Simulation summary

When the gas-phase ion-pair formation e⁻ + SbMe2(NHtBu) → SbMe(NHtBu)⁺ + CH3⁻ + e⁻ is calculated with CCSD(T)//ωB97X-D3(BJ) (remark: not checked against measurements), the thermochemical threshold at 0 K is 8.69 eV. When the reaction RuCl4(g) + 2 [Al(CH3)2Cl]2(g) → Ru(s) + 4 Al(CH3)Cl2(g) + 4 CH3(g) is calculated with r²SCAN+rVV10//rev-vdW-DF2 (remark: this method missed its lab check, putting depositions too far uphill), the ΔE_rxn (electronic) is 3.31 eV, the reaction free energy at 200 °C with each gas at 1 bar is -0.85 eV, the reaction free energy at 300 °C with each gas at 1 bar is -1.61 eV and the reaction free energy at 400 °C with each gas at 1 bar is -2.36 eV. When the (Zr(Al) + Be(Al)) complex in wurtzite AlN (charge +1, spin 1/2, about C1 symmetry, nucleus: Zr with 5 N at 2.02 to 2.90 Å, part of the defect, 3.79 Å from the atom with the most spin) is calculated with PBEsol on HSE06 geometries (remark: the sign means little, as η is near 1), the e²qQ/h (⁹¹Zr) is 16.7 MHz. We ran DFT-r2SCAN on rutile GeO2 (P42/mnm) doped with Ta on 4.17% of the Ge sites (1.5×10²¹ cm⁻³) (periodically doped with neutral impurities, r2SCAN cell parameters from before doping) (remark: not checked against measurements) and found that its mean Δa/a0 (free cell) is 0.470 %, its relative change in lattice parameter c on relaxing the cell is 0.764 %, its lattice strain ε⊥c for an unconstrained cell is 0.323 %, its doping-induced linear strain coefficient β (ε = βN) is 3.15 Å³ and its calculated change in Eg due only to the lattice strain from the dopants is -0.215 eV. We ran binary-encounter-Bethe (BEB) theory on Hartree-Fock orbitals with an ωB97M-V threshold on gaseous La(OH)(OEt)2 (name: diethoxo(hydroxo)lanthanum) (remark: not checked against measurements) and found that its maximum total ionisation cross section by electron impact is 21.7 Å² and its electron energy E_max at peak ionization cross section is 80 eV. When the (C(O) + C(O)) complex in ordered Hf0.5Zr0.5O2 [Pc] (polar orthorhombic phase, Hf and Zr in alternate (001) planes, charge +1, spin 1/2, on the O site with 2 Hf and 2 Zr at a mean 2.19 Å and the O site with 2 Hf and 2 Zr at a mean 2.19 Å, about C1 symmetry, nucleus: Zr with 5 O at 2.04 to 2.25 Å and 2 C at 2.24 to 2.27 Å, 2.24 Å from the atom with the most spin) is calculated with DD-PBE0 on HSE06 geometries (remark: this charge is never the stable one), the Voronoi atomic spin population ρ is 0.144 electrons. We ran HISS on the (V(O) + V(Hf)) complex in baddeleyite-type HfO2 (O site in a shell of 3 Hf, mean radius 2.08 Å, charge states +1 and 0 with net moments of 1 μB and 0 μB respectively) (remark: other motions may carry the capture; such barriers missed their lab check, and real ones can be far lower) and found that its Marcus electron-capture barrier, q = +1 is 1.19 eV. We ran r²SCAN + Kubo-Greenwood on PBEsol geometries on randomly placed I atoms on Ir sites in Ir [Fm-3m] (2.9 per 100 lattice sites, atoms at rest, averaged over directions) and found that its residual resistivity ρ0 is 15.8 uOhm cm and its residual resistivity per unit defect concentration is 5.5 μΩ cm per % of sites. We ran B3LYP-D4/C-PCM on the first transition state in the aqueous cleavage of the Si-N bond of Si(CH3)2(NH2)-NHSiH3 (a cluster model of SiCN) by HF with H3PO4 (3 further explicit waters, etchant at 1 mol/L, its parts already together, associative path; at this point: Si-F forms and H transfer) and found that its r(Si–N_leaving) is 1.750 Å, its magnitude of the imaginary wavenumber is 207 cm⁻¹, its interatomic distance r(Si-F) for the developing bond is 2.394 Å and its bond angle between the attacking and departing groups is 78 °. We ran RPBE on rescaled r²SCAN geometries on the V_Ta–C complex in TaB2 [P6/mmm] (remark: not checked against measurements; the real crystal is probably full of vacancies, unlike this ideal one) and found that its log₁₀ cv for 50% C trapping at 100 °C (cv in vacancies per host atom) is -13.8, its log₁₀ cv for 50% C trapping at 400 °C (cv in vacancies per host atom) is -8.2 and its log₁₀ cv for 50% C trapping at 800 °C (cv in vacancies per host atom) is -5.5. When a Ga atom (with a share of the trapped electrons; neighbours O at 1.83, 1.85 and 1.99 Å; nearest metal Ga at 2.42 Å; 1.27 Å from the defect) at an O vacancy (charge 0; the missing O was bonded to 2 Ga and 1 Zn; nearest metals Ga at 1.3 Å, Ga at 1.5 Å, Zn at 2.6 Å, Zn at 3.1 Å and Zn at 3.1 Å) in amorphous Ga-Zn mixed oxide with a molar Ga-to-Zn ratio of 1:5 is calculated with HSE06 on r²SCAN geometries (remark: such values missed their lab check; a learned potential made the glass), the NQCC C_Q for Ga-71 is 31.2 MHz and the EFG asymmetry parameter η is 0.62. When a Zn atom (with a share of the trapped electrons; neighbours O at 2.03, 2.04 and 2.04 Å; nearest metal In at 2.77 Å; 2.45 Å from the defect) at interstitial H (charge -1; as a hydroxyl; nearest metals Zn at 2.4 Å, Zn at 2.4 Å, Zn at 2.5 Å, Zn at 2.8 Å and In at 2.9 Å) in In-Ga-Zn oxide (amorphous, 1:1:2 metal atomic ratio) is calculated with DFT-r2SCAN (remark: such values missed their lab check; a learned potential made the glass; it may ionize in a larger cell; metals trap two of the electrons, and in HSE06 such forms are almost never as stable as charge +1; includes a lasting rearrangement of the glass; the sign means little, as η is near 1), the ⁶⁷Zn quadrupolar coupling constant C_Q is 13.8 MHz and the EFG asymmetry parameter η is 0.96. When Au(Al) in ordered In0.25Al0.75As [P-43m] (ordered alloy) is calculated with G₀W₀@r²SCAN + r²SCAN relaxation energies (remark: spin-orbit coupling matters here, and is left out; less sure for a partly filled d or f shell; not converged with the cell's size; not checked against measurements), the (-/2-) level relative to the valence band maximum is 1.28 eV. When the second saddle point along the reaction path for Mo–O bond rupture by HF in water-solvated MoO2(OH)-OMoO2OH (cluster model for MoO3) (4 further explicit waters, etchant at 1 mol/L, a path on which the metal first binds the new group; at this point: Mo-O breaks and H transfer) is calculated with ωB97M-V/SMD//B3LYP-D4, the Wiberg bond index of the Mo–O bond to the leaving group is 0.11, the net atomic charge of the molybdenum centre from intrinsic atomic orbitals is 1.93 e and the IAO charge q(O) of the leaving atom is -0.66 e. When a surface Rh atom (bonded to 9 Rh, and to N of the adsorbate; 0.1 Å above the adsorbate-free surface's top heavy atom; one of 2 alike) beside the adsorbed product of the step NMe2* → MeN=CH2* + H* (earlier: NMe2 is adsorbed alone) on bare Rh(111) (coverage 1.01 per nm²) is calculated with RPBE ΔSCF on r²SCAN+rVV10 geometries (remark: its lab check passed, but had no case like this; the product may have lower forms), the Rh 3d5/2 BE (vs. EF, one-point calibration to experiment) is 307.17 eV and the Rh 3d5/2 CLS relative to the substrate component is -0.05 eV. We ran r²SCAN ΔSCF on r²SCAN+rVV10 geometries on an F atom (bonded to Si of the surface; one of 2 alike) of reacted SF4 (split into F2S (with no bond to the surface) and 2 × F (on Si)) on (OH + H)/Si(100)-(2×1) (one pair per dimer, all OH on one side of the row) (surface coverage 0.85 nm⁻²) (remark: not checked against measurements; the surface is metastable, as it has a lower form; other products may be lower) and found that its core-level F 1s binding-energy shift relative to F bonded to S in gaseous SF4, a mean over 4 such atoms is -3.59 eV, its initial-state part of the F 1s BE shift, referenced to F bonded to S in gaseous SF4, mean over 4 such atoms is -1.72 eV and its screening-induced part of the F 1s core-level shift relative to the average of 4 F atoms bonded to S in free SF4 molecules is -1.87 eV. We ran HSE06 on r²SCAN geometries on a Ga atom (bonded to 4 O; 2.70 Å from the defect) at an O vacancy (charge 0; the missing O was bonded to 1 In and 2 Ga; nearest metals Ga at 1.4 Å, In at 2.0 Å, Ga at 2.7 Å, Ga at 2.9 Å and Ga at 3.3 Å) in amorphous In-Ga mixed oxide with a molar In-to-Ga ratio of 1:5 (remark: such values missed their lab check; a learned potential made the glass) and found that its NQCC C_Q for Ga-71 is 19.7 MHz. We ran r²SCAN+rVV10 on r²SCAN geometries on the recoil ejection of H from the surface of slab of Si0.5Ge0.5(100)-(2×1) with each dimer atom capped by a single H and HF subsequently added at an areal density of 1.6 nm⁻² (topmost H, bonded to 1 surface Ge atom, initial velocity along the outward normal, 1.22 nm² supercell, T = 0 K) (remark: not checked against measurements) and found that its unrelaxed binding energy of H (cost of removal as a neutral atom, all atoms fixed) is 3.19 eV. When Ir(Zr) in monoclinic ZrO2 (charge +3, spin 2, about C1 symmetry, nucleus: O with 3 Zr at 2.17 to 2.24 Å, 2.92 Å from the atom with the most spin) is calculated with DD-PBE0 on HSE06 geometries, the isotropic hyperfine parameter a for ¹⁷O is -10.6 MHz, the anisotropic ¹⁷O hyperfine coupling constant b (A∥ = a + 2b) is -29.9 MHz, the ¹⁷O nuclear quadrupole coupling e²Qq/h is -12.8 MHz and the Voronoi atomic spin population ρ is 0.780 electrons. We ran r²SCAN+rVV10 on ClF3 adsorbed on GaN(0001), with NH2 on three in four of the top Ga atoms and NH3 on the rest (coverage 0.95 per nm², intact) (remark: the slab has an unscreened polarization field; at best metastable, as a reacted form is lower in r2SCAN+rVV10) and found that its surface deformation energy is 0.58 eV, its adsorbate deformation energy is 0.35 eV, its interaction term of the adsorption energy, with adsorbate and surface in their deformed geometries is -1.92 eV, its change in nonlocal dispersion energy on adsorption is -0.22 eV, its adsorption-induced change in zero-point energy is 0.01 eV and its highest harmonic vibrational frequency of the adsorbate is 566 cm⁻¹. When the post-reactive complex in the gas-phase reaction of ScHCl2 with H2 to give ScH2Cl and HCl (calculated as a singlet) is calculated with PW6B95-D3(BJ)//ωB97X-D3(BJ) (remark: not checked against measurements), the enthalpy change from the free reactants at 298 K is 167.4 kJ/mol. We ran r²SCAN molecular dynamics on the recoil ejection of NH3 from the surface of beta-Si3N4(0001) covered with 6.0 NH2 and 6.0 NH per square nanometre, then with 1.3 HF per square nanometre added (NH3 given 0.4487 eV along the outward surface normal as one unit, without covalent bonds to the substrate, N 0.64 Å beneath the top atom, 1.50 nm² cell, T = 0 K, one MD run) (remark: may be off, as the trajectory didn't conserve energy well) and found that its force pulling the NH3 fragment back toward the surface at 23.8 fs is 0.20 eV/Å, its force pulling the NH3 fragment back toward the surface at 49.3 fs is 0.18 eV/Å and its force pulling the NH3 fragment back toward the surface at 79.3 fs is 0.10 eV/Å. We ran DFT-r2SCAN on the 11 non-hydroxyl O atoms (those within 4 Å of the defect) at interstitial H (charge -1; as a hydroxyl; nearest metals Ga at 2.4 Å, Ga at 2.6 Å, Zn at 2.6 Å, Zn at 2.8 Å and Zn at 3.0 Å) in amorphous Ga-Zn mixed oxide with a molar Ga-to-Zn ratio of 1:2 (remark: not checked against measurements; a learned potential made the glass; metals trap two of the electrons, and in HSE06 such forms are almost never as stable as charge +1; without the cell's charged background, about 0.2 eV higher per unit of positive charge) and found that its mean O 1s binding energy shift in the initial-state approximation, relative to the same atoms without the defect is -0.01 eV. When an excess Zn atom in non-crystalline Zr2Al2O7 (lowest-energy site per supercell, averaged over supercells) is calculated with HSE06 on r²SCAN geometries (remark: not checked against measurements; a learned potential made the glass; charge or spin leaves the guest in some cells), the (2+/0) level relative to the valence band maximum is 4.06 eV. When an O atom (bonded to 2 In and 1 Ga; 2.56 Å from the defect) at an O vacancy (charge +2; the missing O was bonded to 1 In, 2 Ga and 1 Zn; nearest metals Zn at 2.4 Å, Ga at 2.5 Å, In at 2.8 Å, Ga at 2.9 Å and Ga at 3.5 Å) in In-Ga-Zn oxide (amorphous, 3:2:1 metal atomic ratio) is calculated with HSE06 on r²SCAN geometries (remark: such values missed their lab check; a learned potential made the glass), the ¹⁷O NMR quadrupolar coupling parameter C_Q is 5.87 MHz. We ran r²SCAN+rVV10 on the short-circuited Mo(110)/Pca2_1-ZrO2(001)/Mo(110) heterostructure (8 cation planes thick, bcc Mo strained to fit the film, abrupt single-domain model, polarization counted from cubic fluorite, with 1/2 O added for each outermost cation at its top interface, polarized toward the top interface, at the interface that the polarization points away from) (remark: not checked against measurements) and found that its areal number density of film O to electrode Mo contacts is 18.8 per nm², its d_min(O_film–Mo_electrode) is 2.06 Å, its average length of interfacial contacts between O atoms of the film and Mo atoms of the electrode is 2.18 Å, its areal number density of film Zr to electrode Mo contacts is 26.3 per nm², its d_min(Zr_film–Mo_electrode) is 2.94 Å and its average length of interfacial contacts between Zr atoms of the film and Mo atoms of the electrode is 3.41 Å. When an O atom (bonded to 1 In and 3 Zn; 3.67 Å from the defect) at an O vacancy (charge +2; the missing O was bonded to 4 Zn; nearest metals Zn at 1.9 Å, Zn at 1.9 Å, Zn at 2.1 Å, Zn at 2.3 Å and Zn at 3.4 Å) in amorphous In-Zn mixed oxide with a molar In-to-Zn ratio of 1:5 is calculated with HSE06 on r²SCAN geometries (remark: such values missed their lab check; a learned potential made the glass; includes a lasting rearrangement of the glass), the ¹⁷O NMR quadrupolar coupling parameter C_Q is -2.48 MHz. We ran ωB97M-V/C-PCM//B3LYP-D4 on Si–O bond scission in Si(OSiH3)(OH)2-OSiH3, a molecular model of SiO2, via acidic hydrolysis with H3O⁺ in water (microsolvated with 1 extra H2O, 1 mol·L⁻¹ etchant, associative (via adduct)) (remark: this method missed its lab check; with so few waters the barrier may be far off) and found that its Gibbs energy of activation at 25 °C taken as the largest increase from the reactants or any preceding minimum is 72.8 kJ/mol and its log10 of the pseudo-first-order Eyring rate constant per bond in s⁻¹ at 25 °C and 1 mol/L etchant is 0.0. When the (Ge(Al) + Ge(Al)) complex in alpha-Al2O3 [R-3c] (charge 0, atom: O with 2 Al at 1.83 to 1.87 Å and 1 Ge at 1.91 Å, 1.9 Å from the defect) is calculated with HSE06 ΔSCF on r²SCAN geometries (remark: such values missed their lab check), the O 1s XPS chemical shift relative to the defect-free host is -0.32 eV. When Ta on Cd's site in zinc-blende CdTe [F-43m] (net spin 0 μB at charge +3 and 1 μB at charge +2) is calculated with DD-r²SCAN (remark: such values missed their lab check), the spectral width of the emission at T = 0 K (e⁻ capture, initial q = +3) is 0.15 eV. We ran HISS on interstitial H near the orthorhombic HfO2(100)/amorphous SiO2 interface (distance to interface 1 = 1.9 Å, in a-SiO2, CN(O) = 1 at q = +1, CN(Si) = 1 at q = -1) (remark: one site in one model; the H stays a proton, with its electrons on the stack's own atoms; its depth differs with its charge; the same calculation in HSE06 missed its lab check) and found that its U_eff = E(q+1) + E(q−1) − 2E(q) at q = 0 is -3.26 eV. We ran rev-vdW-DF2 on the reaction SiHN(C(CH3)(NCH3))(CH3)* → SiN(C(CH3)(NCH3))(CH3)* + H* on Ni/Si-terminated NiSi(010) (axes b < a < c) (remark: not checked against measurements) and found that its ΔE_rxn (species adsorbed separately) is -0.22 eV.